First-principles data

## wurtzite gallium nitride, temperature: 500
DFT (r2SCAN) results
lattice thermal conductivity along c at 500 K by the Boltzmann equation in r2SCAN: 125.75 W/(m K)